DFT results

hydrogen at an interstitial site near the junction of monoclinic-phase HfO₂(001) and amorphous SiO₂, on the a-SiO₂ side, 0.2 Å from interface 2, bonds: 1 O at charge +2, 1 Hf and 1 Si at charge -1 by TASK (remark: one site in one model; one charge is only metastable; the same calculation in HSE06 missed its lab check) → height of the +2/+1 charge-state transition level above the valence band maximum of monoclinic HfO₂ -0.58 eV